r2SCAN predicts that intermetallic Ti7Cr6 in R-3m has a calculated band gap of 0.00 eV.
HSE06 predicts that HfZrCN(100) surface in I-4m2 (t_film = 6.9 Å) has a calculated band gap of 0.00 eV.